Task: estimate the r²SCAN result for rhombohedral AgCrSe<sub>2</sub> [R3m, No. 160].
Answer: electron effective mass m* 0.52 m_0